{"formula": "CuCoS2", "sg": "R-3m", "xc": "r2SCAN", "E_above_hull [meV/atom]": 60, "energy of cohesion [eV atom⁻¹]": 4.02, "D_calc [g cm⁻³]": 4.82}
{"formula": "K2TcI4Cl2", "sg": "C2/m", "xc": "HSE06", "theoretical direct band gap [eV]": 1.95}